With optB88-vdW//r2SCAN+rVV10, we obtain for the reaction OH* + imidazole → N2C3H3* + H2O on amorphous SiO₂ with 4.1 OH per 100 Å² of surface (cell footprint 1.45 nm²) (remark: not checked against measurements; one patch of a glass that a learned potential made; the reference surface relaxed to a lower form; the slab has a lower form) a ΔE, separated reactants → adsorbed products of 0.40 eV, a ΔE_r for non-interacting reactants going to non-interacting products of 0.68 eV, an energy of the separated products relative to the separated reactants, with surface annealing of 0.44 eV and a by-product desorption energy of 0.29 eV.
Calculations on the dissociation of adsorbed CH₃CH₂CH into adsorbed CH₃CH₂C and H on Mo(321) with optB88-vdW//rev-vdW-DF2 (remark: not checked against measurements) yield a reaction energy at infinite separation of the adsorbed species of -0.78 eV.
Calculations on the reaction Al(Me-amd)(CH3)2* → Al(CH3)2* + Me-amd* on Ru(10-11) (Me-amd: N,N'-dimethylacetamidinate) with optB88-vdW//rev-vdW-DF2 (remark: this method puts whole depositions too far uphill) yield a reaction energy at infinite separation of the adsorbed species of -0.26 eV.
With RPBE//rev-vdW-DF2, we obtain for the splitting of SiBr₂N(CH₃)₂* into N(CH₃)₂* and SiBr₂* on the tetragonal MoSi₂(112) surface with silicon as the outermost layer (remark: not checked against measurements) a reaction energy at infinite separation of the adsorbed species of -0.23 eV.
Calculations on the reaction CH3CHCHC* → CH3CCHC* + H* on Si-terminated HfSi(210) (axes b < c < a) with optB88-vdW//rev-vdW-DF2 (remark: not checked against measurements) yield a reaction energy at infinite separation of the adsorbed species of 0.15 eV.
With RPBE//rev-vdW-DF2, we obtain for the surface reaction MoO(OH)(ads) + H(ads) → MoO(ads) + H₂O(ads) on Mo/N-terminated β-Mo₂N(001) (remark: this method puts whole depositions too far uphill) a reaction energy at infinite separation of the adsorbed species of 1.86 eV.
With RPBE//r2SCAN+rVV10, we obtain for the etch step *IrBr + *Br → IrBr2(g) (the Ir is an adatom, and takes Br from the terrace) on Ir(111) with 3.9×10¹⁴ Br/cm² on its terrace (simulation cell with a 1.02 nm² cross-section parallel to the surface) (remark: not checked against measurements; its electronic state is in doubt) a reaction energy to the adsorbed products, before desorption of -0.17 eV.
Calculations on the dissociation of adsorbed CH₃C(O)N into adsorbed CH₃CO and N on Ni(111) with rev-vdW-DF2 (remark: not checked against measurements) yield a reaction energy at infinite separation of the adsorbed species of 0.35 eV.
With optB88-vdW//r2SCAN+rVV10, we obtain for the reaction CoCp2 → C10H9Co* + H* (by C-H scission; CoCp2 = bis(cyclopentadienyl)cobalt) at a full inhibitor layer of aniline (bound by aniline → C6H6N* + ½ H2; 2.0 per nm²), less one molecule per cell, on bare Co(0001) (1.47 nm² cell) (remark: not checked against measurements; its electronic state is in doubt) a ΔE, separated reactants → adsorbed products of -1.60 eV.
Calculations on the reaction C2H4* → 2 CH2* on Si-terminated MnP-type RhSi(011) (axes b < a < c) with RPBE//rev-vdW-DF2 (remark: not checked against measurements) yield a reaction energy at infinite separation of the adsorbed species of 0.75 eV.
Calculations on the etch step *RhCl + *Cl → RhCl2(g) (the Rh is an adatom, and takes Cl from the terrace) on Rh(111) with 6.0 Cl per nm² on its terrace (0.99 nm² cell) with r2SCAN+rVV10 (remark: not checked against measurements; another form of the site takes a further ligand with no barrier; r2SCAN+rVV10's magnetism here may be an artefact) yield an energy change to the adsorbed product in its lowest-energy binding mode found of -0.97 eV.
With r2SCAN+rVV10//rev-vdW-DF2, we obtain for the reaction Co(EtCp)2* + H* → Co(EtCp)* + EtCpH* on Al/Co-terminated CoAl(110) (EtCpH: 1-ethylcyclopentadiene) (remark: this method puts whole depositions too far uphill; the energy of spin polarization is rev-vdW-DF2's; the slab's lower magnetic state isn't used) a reaction energy at infinite separation of the adsorbed species of -1.17 eV.
With r2SCAN+rVV10, we obtain for the reaction phenol → OPh* + H* (by O-H scission, with the H going to the surface's N) on bare TiN(100) (1.16 nm² cell) (remark: not checked against measurements) a ΔE, separated reactants → adsorbed products of -1.43 eV.
With ωB97M-V//r2SCAN+rVV10, we obtain for the reaction [C2H3O2]* + MoO2Cl2 → Cl* + [C2H3O2]MoO2Cl* at a full inhibitor layer of acetic acid (bound by AcOH + OH* → C2H3O2* + H2O; 4.5 per nm²), less one molecule per cell, on hydroxylated monoclinic ZrO₂ (1̄11) surface with a bridging OH density of 4.5 nm⁻² (cell footprint 1.33 nm²) (remark: not checked against measurements; in the adsorbed product the ligand only bridges to the surface) a ΔE, separated reactants → adsorbed products of -0.75 eV.
Calculations on the reaction N-H* + Mo(NMe2)4 → N-Mo(NMe2)3* + HNMe2 (Mo(NMe2)4 = tetrakis(dimethylamido)molybdenum) on AlN(0001) with every outermost Al atom capped, 75% by NH₂ and 25% by NH₃ (cell footprint 1.00 nm²) with HSE06-D3(BJ)//r2SCAN+rVV10 (remark: not checked against measurements; the polar slab has an unscreened field) yield an energy of the separated products relative to the separated reactants, with surface annealing of -0.38 eV.
Calculations on the reaction SiH3(NiPr2) → SiH3* + NiPr2* (SiH3(NiPr2) = (diisopropylamino)silane) on clean (110) facet of W (cell footprint 1.13 nm²) with r2SCAN+rVV10 (remark: not checked against measurements) yield a reaction energy from the separated reactants to the adsorbed products, with the surface annealed of -3.60 eV.
Calculations on the reaction star-C4* → CCC* + C* on Co/Si-terminated CoSi(100) (star-C4: three bare carbon atoms around a fourth) with RPBE//rev-vdW-DF2 (remark: not checked against measurements; the surface itself rearranges) yield a reaction energy at infinite separation of the adsorbed species of 0.24 eV.
Calculations on the reaction Si-CH3 + HCl → Si-Cl + CH4 of one molecule with one Si-CH3 bond in amorphous SiC:H dielectric whose H atomic fraction is 42% (represented by Si₄₀C₄₄H₆₀) (at one 1.88 Å bond picked for a low transition state and as typical, with the attacked Si bonded to 4 C, and the leaving C to 3 H and 1 Si at angles of 106°, 108° and 120° to the bond) with rev-vdW-DF2 on r2SCAN+rVV10 geometries (remark: the same calculation in r2SCAN+rVV10 missed its lab check on reaction energies; the glass is a bond-switching model) yield a reaction energy ΔE (from the isolated molecule and bare glass, byproduct released as gas, negative if favorable) of -1.25 eV.
With optB88-vdW//r2SCAN+rVV10, we obtain for the reaction O-[C4H12NSi]* + Mo(NMe2)4 → O-Mo(NMe2)3* + [C4H12NSi]NMe2 (Mo(NMe2)4 = tetrakis(dimethylamido)molybdenum) at a full inhibitor layer of bis(dimethylamino)dimethylsilane (bound by SiMe2(NMe2)2 + H* → SiC4H12N* + C2H7N; 1.8 per nm²) on amorphous Al2O3 with 7.2 OH per nm² (1.11 nm² cell) (remark: not checked against measurements; its electronic state is in doubt; one patch of a glass that a learned potential made; the slab has a lower form) a ΔE, separated reactants → adsorbed products of 1.03 eV.
Calculations on the reaction Sn-O + HF → Sn-F + H-O of one molecule with one Sn-O bond in SnO₂ with an amorphous structure (for cleavage of one 1.93 Å bond selected for a low transition-state energy, where the attacked Sn has 5 O neighbors and the departing O has 2 Sn neighbors, with an Sn–O–Sn angle of 141°) with rev-vdW-DF2 on r2SCAN+rVV10 geometries (remark: the same calculation in r2SCAN+rVV10 missed its lab check on reaction energies; a learned potential made the glass; other bonds change too; the search is unsure in glasses with a metal; the molecule falls apart with no barrier; the attacked bond doesn't fully break) yield an energy of reaction from the separated gas molecule and glass, negative when energetically favored of -1.24 eV.
With ωB97M-V//r2SCAN+rVV10, we obtain for the etch step SOCl2(g) → Cl (on 1 Hf) + SOCl (on 2 Hf and 1 O) (SOCl2 breaking its S-Cl bond) on bare (1̄11) surface of monoclinic HfO₂ (simulation cell with a 1.31 nm² cross-section parallel to the surface) (remark: not checked against measurements) a reaction energy relative to the separated reactants of -3.11 eV.
With optB88-vdW//rev-vdW-DF2, we obtain for the reaction Ni(CH3NC(CH3)NCH2)(Me-amd)* → Ni(Me-amd)* + CH3NC(CH3)NCH2* on Ni-terminated δ-Ni2Si(100) (axes b < a < c) (Me-amd: N,N'-dimethylacetamidinate) (remark: this method puts whole depositions too far uphill) a reaction energy at infinite separation of the adsorbed species of -0.24 eV.
Calculations on the reaction SiI* → I* + Si* on Ru/Si-terminated CsCl-type RuSi(110) with RPBE//rev-vdW-DF2 (remark: not checked against measurements) yield a reaction energy at infinite separation of the adsorbed species of 0.27 eV.
With optB88-vdW//r2SCAN+rVV10, we obtain for the reaction O-H* + HfCp(OMe)3 → O-Hf(OMe)3* + CpH (HfCp(OMe)3 = (cyclopentadienyl)trimethoxohafnium) on amorphous TiO₂ with 4.1 OH per 100 Å² of surface (cell footprint 1.46 nm²) (remark: not checked against measurements; one patch of a glass that a learned potential made) a ΔE, separated reactants → adsorbed products of -1.89 eV, a ΔE_r for non-interacting reactants going to non-interacting products of -1.41 eV and a by-product desorption energy of 0.47 eV.
With rev-vdW-DF2, we obtain for the reaction CH2NH2* → CH2* + NH2* on Al-terminated Al3Ta(110) (remark: not checked against measurements) a reaction energy at infinite separation of the adsorbed species of -0.66 eV.
Calculations on the reaction H* + H* → H2(g) (recombinative desorption) at the two atoms of one dimer (Ge-H and Ge-H) on otherwise clean Si₀.₇₅Ge₀.₂₅(001)-(2×1) strained to the Si lattice constant (−1.0%) (cell cross-section 2.36 nm² parallel to the surface) with r2SCAN+rVV10 (remark: not checked against measurements; one random arrangement of the alloy; other bonds change too; the surface rearranged as it relaxed) yield an overall reaction energy, products separated of 1.27 eV, a reaction energy to the adsorbed products, before desorption of 1.20 eV and a product desorption energy of 0.07 eV.
Calculations on OC(O)C(O)O_ad → 2 CO₂_ad on Cu(111) with r2SCAN+rVV10//rev-vdW-DF2 (remark: not checked against measurements) yield a reaction energy at infinite separation of the adsorbed species of -0.42 eV.
Calculations on the etch step (*Ge)(*Si)(*SiF)SiF + F2(g) → (*Ge)(*SiF)SiF2 + *SiF (F2 breaking the Si-Si back bond; Ge in place of one of the site's Si neighbours) on Si(100)-(2×1):F with one F per dimer atom (computational cell spanning 1.18 nm² in the surface plane) with r2SCAN+rVV10 (remark: not checked against measurements) yield a product energy relative to the separated reactants of -7.25 eV.
Calculations on the reaction Al(iPr-amd)(C2H5)2* → Al(iPr-amd)(C2H5)* + C2H5* on Al/Ni-terminated NiAl(110) (iPr-amd: N,N'-diisopropylacetamidinate) with r2SCAN+rVV10//rev-vdW-DF2 (remark: this method puts whole depositions too far uphill) yield a reaction energy at infinite separation of the adsorbed species of -0.46 eV.
With rev-vdW-DF2//r2SCAN+rVV10, we obtain for the reaction O-H* + SiMe3(NMe2) → O-SiMe3* + HNMe2 (SiMe3(NMe2) = (dimethylamino)trimethylsilane) on Si0.5Ge0.5(100), with OH on each dimer's Si and H on its Ge, on alternate sides of the row (cell footprint 1.22 nm²) (remark: not checked against measurements; one random arrangement of the alloy) a ΔE, separated reactants → adsorbed products of -1.25 eV, a ΔE_r for non-interacting reactants going to non-interacting products of -0.94 eV and a by-product desorption energy of 0.30 eV.
Calculations on the reaction Ti-O + H2O → Ti-OH + H-O of one molecule with one Ti-O bond in TiSi₂O₆ with an amorphous structure (arithmetic mean across 3 typical bonds) with r2SCAN+rVV10 (remark: this method missed its lab check on reaction energies; a learned potential made the glass; the search is unsure in glasses with a metal; at some sites the attacked bond doesn't fully break) yield an energy of reaction from the separated gas molecule and glass, negative when energetically favored of -0.04 eV.
Calculations on the surface reaction Ta(NH₃)I(a) → Ta(NH₃)(a) + I(a) on the N termination of ε-TaN(101̄1) with RPBE//rev-vdW-DF2 (remark: this method puts whole depositions too far uphill) yield a reaction energy at infinite separation of the adsorbed species of 0.07 eV.